{"formula": "NiYO2", "sg": "C2/m", "xc": "r²SCAN+U", "V/N [A^3/atom]": 15.4}
{"formula": "HfO5C2", "sg": "Pnna", "xc": "r²SCAN+rVV10", "V/N [A^3/atom]": 11.8}